Simulation summary

- thermal ALD of Pt on Pt(111) using Pt(CH3)2(CO)2 and (CH3)3CNH2, doses: 10 Pa for 2 s then 100 Pa for 10 s, with 5 s purges: a mean-field microkinetic model on optB88-vdW//rev-vdW-DF2 (worse than guessing on published processes) (remark: this model missed its lab check; the model has no sink for the precursor's carbon, so any that stays limits growth; unlimited, CVD-like growth from an endless supply of gas, with solid C favoured; not yet steady) net Pt atom uptake per ALD cycle at 400 °C 5600 atoms/nm²